{"formula": "Ag₂HgCl₂Br₂", "sg": "C2", "xc": "Hartree-Fock", "remark": "doubtful: it relaxed to a cell whose proportions differ from the given one's by over 8%", "volume [Å³ per atom]": 39.7}
{"formula": "Ca₂SeTe", "sg": "P-6m2", "xc": "PBE0+SOC", "volume [Å³ per atom]": 36.2}
{"formula": "GaAl₅N₅P", "sg": "P3m1", "xc": "MACE-MPA-0 (machine-learned potential)", "remark": "without LO-TO splitting", "top optical phonon [cm⁻¹]": 778}
{"formula": "CsMgAs", "sg": "P4/nmm", "xc": "r2SCAN", "volume [Å³ per atom]": 31.1}
{"formula": "Y4Se3S", "sg": "Pm-3m", "xc": "PBEsol+SOC", "remark": "doubtful: the k-mesh, or the interpolation on it, may be too coarse", "density of states within about 0.2 eV of the Fermi level [states/eV per atom]": 0.465}
{"formula": "Mn₃Ga", "sg": "Fm-3m", "xc": "r²SCAN-L", "energy of formation [eV per atom]": -0.13}
{"formula": "GaAsTe₂", "sg": "R-3m", "xc": "PBEsol", "lowest optical phonon at the zone centre (negative if imaginary) [cm⁻¹]": -60.24, "reflectance at 589 nm [%]": 83.03, "refractive index at 589 nm": 2.139, "extinction coefficient at 589 nm": 6.370, "refractive index at 193 nm": 1.722, "extinction coefficient at 193 nm": 2.020}
{"formula": "CsNbS₂", "sg": "P-6m2", "xc": "PET-MAD-S 1.6 (machine-learned potential)", "lowest optical phonon at the zone centre (negative if imaginary) [cm⁻¹]": 70.25}
{"formula": "FePb₂", "sg": "I4/mcm", "xc": "PBEsol", "transverse speed of sound in a polycrystal [km/s]": 1.744, "elastic Debye temperature [K]": 208.3}
{"formula": "CsRbLi₂S₂", "sg": "P4mm", "xc": "PBEsol", "static permittivity": 8.9}
{"formula": "Cs₃Ag₂Cl₂Br₃", "sg": "I4/mmm", "xc": "rMS-RPBEl", "hole mass (harmonic mean over directions) [m_e]": 1.618}
{"formula": "Al₇InO₁₂", "sg": "Pm", "xc": "AK13", "mean electron mass [electron masses]": 0.67}